Simulation summary

scalar-relativistic r2SCAN predicts that a single gas-phase pair of neutral Br and Ta atoms (state: lowest found, energy reference: free atoms) (remark: not checked against measurements) has an interaction energy (0.8 Å apart) of 519.9 eV, an interaction energy (0.9 Å apart) of 321.3 eV and an interaction energy (1 Å apart) of 203.0 eV. scalar-relativistic CCSD(T) predicts that an isolated pair of neutral S and Cr atoms (lowest electronic state found, relative to the separate atoms) (remark: not checked against measurements) has an interaction energy (1.8 Å apart) of -2.053 eV and an interaction energy (2 Å apart) of -3.059 eV. scalar-relativistic LDA gives a single gas-phase pair of neutral Cl and Ta atoms (state: lowest found, energy reference: free atoms) (remark: not checked against measurements; lacks spin-orbit coupling, which matters here) an interaction energy (1.6 Å apart) of 3.444 eV, an interaction energy (1.8 Å apart) of -2.691 eV and an interaction energy (2 Å apart) of -4.877 eV. scalar-relativistic PBE0 predicts that a single gas-phase pair of neutral C and Hf atoms (state: lowest found, energy reference: free atoms) (remark: not checked against measurements) has an interaction energy (0.2 Å apart) of 6930.7 eV, an interaction energy (0.25 Å apart) of 4206.0 eV, an interaction energy (0.3 Å apart) of 2736.0 eV, an interaction energy (0.35 Å apart) of 1847.0 eV, an interaction energy (0.4 Å apart) of 1276.9 eV and an interaction energy (0.45 Å apart) of 904.5 eV. scalar-relativistic Hartree-Fock predicts that an isolated pair of neutral Mg and Ca atoms (lowest electronic state found, relative to the separate atoms) (remark: not checked against measurements) has an interaction energy (2.6 Å apart) of 1.538 eV, an interaction energy (2.8 Å apart) of 1.090 eV, an interaction energy (3 Å apart) of 0.646 eV, an interaction energy (3.25 Å apart) of 0.331 eV and an interaction energy (3.5 Å apart) of 0.175 eV. scalar-relativistic PBE0 gives a single gas-phase pair of neutral Y and W atoms (state: lowest found, energy reference: free atoms) (remark: not checked against measurements) an interaction energy (0.8 Å apart) of 593.7 eV, an interaction energy (0.9 Å apart) of 361.7 eV and an interaction energy (1 Å apart) of 222.7 eV. scalar-relativistic PBE0 predicts that an isolated pair of neutral C and V atoms (lowest electronic state found, relative to the separate atoms) (remark: not checked against measurements) has an interaction energy (0.35 Å apart) of 856.8 eV, an interaction energy (0.4 Å apart) of 617.0 eV, an interaction energy (0.45 Å apart) of 457.4 eV, an interaction energy (0.5 Å apart) of 342.3 eV, an interaction energy (0.6 Å apart) of 188.4 eV and an interaction energy (0.7 Å apart) of 102.4 eV. scalar-relativistic MP2 predicts that a single gas-phase pair of neutral F and As atoms (state: lowest found, energy reference: free atoms) (remark: not checked against measurements) has an interaction energy (0.5 Å apart) of 599.9 eV, an interaction energy (0.6 Å apart) of 343.7 eV, an interaction energy (0.7 Å apart) of 207.7 eV, an interaction energy (0.8 Å apart) of 122.1 eV, an interaction energy (0.9 Å apart) of 69.16 eV and an interaction energy (1 Å apart) of 37.53 eV.